{"formula": "bare (111)-oriented platinum surface", "case": "B atom (in BCl2; bonded to 2 Cl, and to 2 Pt of the surface) of the adsorbed product of the step BCl3 → BCl2* + Cl*, adsorption density 0.94 nm⁻²", "xc": "r2SCAN ΔSCF on r2SCAN+rVV10 geometries", "remark": "not checked against measurements; the program warned about the relaxation's electronic state; the product may have lower forms", "work-function-corrected B 1s binding energy shift vs. B with 3 bonded Cl neighbours in BCl3 vapour (Φ of the adsorbate-free surface added) [eV]": -4.02, "boron 1s chemical shift (initial-state part, relative to boron bonded to 3 Cl in BCl3 vapour, after adding the work function of the surface without adsorbates) [eV]": -0.68, "final-state (FS) term of the B 1s CLS (ref. B bound to 3 Cl in BCl3 gas, adsorbate-free surface WF added) [eV]": -3.34}
{"formula": "fluorinated monoclinic HfO2(001) with 7.6 × 10¹⁴ bridging F atoms/cm²", "case": "B atom (bonded to 3 F, and to O of the surface) of intact adsorbed BF3, adsorption density 0.95 nm⁻²", "xc": "HSE06 ΔSCF on r2SCAN+rVV10 geometries", "remark": "not checked against measurements; one of several forms of this termination; the surface is metastable, as it has a lower form", "B 1s chemical shift referenced to the boron atom bonded to 3 F in the free BF3 molecule [eV]": -2.71}
{"formula": "β-silicon nitride", "sg": "P6_3/m", "case": "boron–titanium complex (B_Si–Ti_Si), charge -1, atom: B with 4 N at 1.56 to 1.67 Å, part of the defect", "xc": "HSE06 ΔSCF on r2SCAN geometries", "remark": "such values missed their lab check, which had only other elements", "B 1s core-level shift with respect to B_Si in the -1 charge state [eV]": -0.01}
{"formula": "HfSiO4", "sg": "I41/amd", "case": "B on Si's site next to F on O's site, charge 0, atom: B with 3 O at 1.39 to 1.40 Å, part of the defect", "xc": "PBEsol ΔSCF on r2SCAN geometries", "remark": "such values missed their lab check, which had only other elements", "B 1s core-level shift with respect to B_Si in the -1 charge state [eV]": 0.36}
{"formula": "fully NH-covered TiN(111), with NH on the N sites that continue the bulk lattice", "case": "B atom (in BCl2; bonded to 2 Cl, and to N of the surface) of the adsorbed product of the step N-H* + BCl3 → N-BCl2* + HCl, adsorption density 1.08 nm⁻²", "xc": "PBEsol ΔSCF on r2SCAN+rVV10 geometries", "remark": "not checked against measurements; an idealized termination; the product may have lower forms", "work-function-corrected B 1s binding energy shift vs. B with 3 bonded Cl neighbours in BCl3 vapour (Φ of the adsorbate-free surface added) [eV]": -5.94}
{"formula": "bare cubic TaN(100), distorted", "case": "B atom (bonded to 3 Cl, and to N of the surface) of intact adsorbed BCl3, coverage 0.65 per nm²", "xc": "RPBE ΔSCF on r2SCAN+rVV10 geometries", "remark": "not checked against measurements; the thin slab distorts; the surface is metastable, as it has a lower form; the slab is probably too thin, so it may be 0.4 eV off; a bond of the surface opens", "work-function-corrected B 1s binding energy shift vs. B with 3 bonded Cl neighbours in BCl3 vapour (Φ of the adsorbate-free surface added) [eV]": -3.68}
{"formula": "bare 4H-SiC(11-20)", "case": "B atom (in BCl2; bonded to 2 Cl, and to C of the surface) of reacted BCl3 (split into BCl2 (on C and Si) and Cl (on Si)), adsorption density 0.93 nm⁻²", "xc": "HSE06 ΔSCF on r2SCAN+rVV10 geometries", "remark": "not checked against measurements; other products may be lower; less sure, as electrons probably drifted into a level that the hole pulls down", "B 1s chemical shift referenced to the boron atom bonded to 3 Cl in the free BCl3 molecule [eV]": -2.75}
{"formula": "hexagonal boron nitride", "case": "beryllium–vacancy complex (Be_B–V_N), at the measured lattice, charge 0, atom: B with 2 N at 1.43 to 1.45 Å, 1.4 Å from the defect", "xc": "HSE06 ΔSCF on r2SCAN geometries", "remark": "such values missed their lab check, which had only other elements", "B 1s core-level shift relative to the perfect crystal [eV]": 0.46}
{"formula": "a-SiO2 carrying 2.1 trimethylsilyloxy groups and 2.1 OH per square nanometre", "case": "B atom (in BCl2; bonded to 2 Cl, and to C of the surface) of reacted BCl3 (split into CH3BCl2 (with CH3 from the slab, with no bond to the surface) and Cl (on Si)), adsorption density 0.69 nm⁻²", "xc": "PBEsol ΔSCF on r2SCAN+rVV10 geometries", "remark": "not checked against measurements; one small patch, and a learned potential made the glass; the surface is metastable, as it has a lower form; other products may be lower", "B 1s chemical shift referenced to the boron atom bonded to 3 Cl in the free BCl3 molecule [eV]": -2.48}
{"formula": "wurtzite gallium nitride", "sg": "P6_3mc", "case": "boron–lithium complex (B_Ga–Li_Ga), charge -2, atom: B with 4 N at 1.55 to 1.71 Å, part of the defect", "xc": "PBEsol ΔSCF on r2SCAN geometries", "remark": "such values missed their lab check, which had only other elements", "B 1s core-level shift with respect to B_Ga in the 0 charge state [eV]": -0.99}
{"formula": "bromellite (beryllium oxide)", "case": "boron–hydrogen complex (B_Be–H_i), charge 0, atom: B with 1 H at 1.14 Å and 3 O at 1.51 to 1.52 Å, part of the defect", "xc": "HSE06 ΔSCF on r2SCAN geometries", "remark": "such values missed their lab check, which had only other elements", "B 1s core-level shift with respect to B_Be in the +1 charge state [eV]": -2.35}